Computed values

Si substituting for Mo at the coincidence interface of tetragonal MoSi2(110) with β-Si3N4(0001) (one antisite atom per 0.53 nm², matched at 3:1 surface cells, rotated by 29.9°, Si3N4 strained by 3.1% and 2.8%) was studied in DFT (r2SCAN) (remark: this method missed its lab check; an idealized interface, with no sites tried inside the Si3N4; the two sides sheared, so it depends on the coverage; the fracture surfaces are metastable; includes a transfer of charge that parted faces wouldn't have), where its Rice-Wang change in the work of separation per antisite atom (negative if embrittling) (antisite atom on the Si3N4 fracture surface) equals 0.46 eV and its change in the work of separation per area (antisite atom on the Si3N4 fracture surface) equals 0.14 J/m². gaseous Br2 (10 Pa partial pressure, N$_{2}$ buffer gas at 100 Pa) was studied in unimolecular rate theory on r²SCAN-D4//PBE0-D3(BJ) (remark: the same calculation in ωB97M-V missed its lab check on main-group rates), where its log10 of an upper bound on the total one-step unimolecular decomposition rate in s⁻¹ (100 °C) equals -19.5, its log10 of an upper bound on the total one-step unimolecular decomposition rate in s⁻¹ (200 °C) equals -14.0, its log10 of an upper bound on the total one-step unimolecular decomposition rate in s⁻¹ (300 °C) equals -10.4 and its log10 of an upper bound on the total one-step unimolecular decomposition rate in s⁻¹ (400 °C) equals -7.9. Within LAK, Lu5Si3C [P63/mcm] (r2SCAN structure) is found to have a product ρλ of resistivity and mean free path (constant mean free path, along a) of 52.2 ×10⁻¹⁶ Ω m², a product ρλ of resistivity and mean free path (constant mean free path, along c) of 14.8 ×10⁻¹⁶ Ω m² and a product ρλ of resistivity and mean free path (constant mean free path, from the conductivity's mean over directions) of 28.3 ×10⁻¹⁶ Ω m². Within r²SCAN ΔSCF on r²SCAN+rVV10 geometries, a C atom (bonded to 2 H and 2 C) of intact adsorbed (2,4-dimethylpentadienyl)(ethylcyclopentadienyl)ruthenium on bare RuAl(110) (coverage 1.00 per nm²) (remark: not checked against measurements; partly dissociated, with a bond stretched by over 18%) is found to have a core-level C 1s binding-energy shift (relative to C bonded to 2 H and 2 C in gaseous Ru(EtCp)(dmpd), after adding the adsorbate-free surface's work function) of -0.88 eV, an initial-state part of the C 1s shift (relative to C bonded to 2 H and 2 C in gaseous Ru(EtCp)(dmpd), after adding the adsorbate-free surface's work function) of 1.51 eV and a final-state (screening) part of the C 1s shift (relative to C bonded to 2 H and 2 C in gaseous Ru(EtCp)(dmpd), after adding the adsorbate-free surface's work function) of -2.39 eV. Within transition-state theory on rev-vdW-DF2//r²SCAN+rVV10, the reaction N-H* + Hf(NO3)4 → N-Hf(NO3)3* + HNO3 on NH$_{2}$/NH-terminated amorphous Si$_{3}$N$_{4}$ (4.3 NH$_{2}$/nm², 4.3 NH/nm²) (supercell area 1.16 nm², p$_{gas}$ = 10 Pa) (remark: this method missed its lab check on sticking probabilities; crowded by its periodic images; its edge-sharing tetrahedra may be unusually reactive; one patch of a glass that a learned potential made; the slab has a lower form) is found to have a log10 of the net rate per site in s⁻¹, ignoring competing reactions (150 °C) of 0.6, a log10 of the net rate per site in s⁻¹, ignoring competing reactions (250 °C) of 1.3, a log10 of the net rate per site in s⁻¹, ignoring competing reactions (350 °C) of 0.6 and a log10 of the net rate per site in s⁻¹, ignoring competing reactions (450 °C) of 0.0. Within transition-state theory on ωB97M-V//r²SCAN+rVV10, the reaction EtSH → SEt* + H* (by S-H scission; EtSH = ethanethiol) on amorphous HfO2 with 6.7 OH per nm² (1.19 nm² cell, gas at 10 Pa) (remark: r2SCAN+rVV10 missed its lab check on sticking probabilities; one patch of a glass that a learned potential made; other bonds change too; with estimated vibrations) is found to have a log10 of the rate constant of the reaction from the adsorbed state in s⁻¹ (250 °C) of 7.3. C bound to the Ti vacancy in Ti$_{2}$N [P4$_{2}$/mnm] (C coordination: 6 Ti + 1 N, incl. E$_{f}$(V_Ti) vs. elemental Ti, C source: CH$_{4}$, H$_{2}$ released) was studied in r²SCAN+rVV10 on rescaled r²SCAN geometries (remark: not checked against measurements), where its solution energy (without zero-point energy) equals 4.46 eV and its solution energy (with zero-point energy from r2SCAN) equals 3.90 eV. Within rev-vdW-DF2, substitutional Rh at the Sc site 4.9 Å below the Al/Sc-terminated Al$_{3}$Sc(111) surface is found to have a height of Rh above the clean surface's top atoms of -4.53 Å, a displacement of Rh from the lattice site of 0.62 Å, a distance from Rh to the nearest Al of 2.52 Å, a Bader charge of Rh of -2.43 e and a largest displacement of a host atom of 0.16 Å.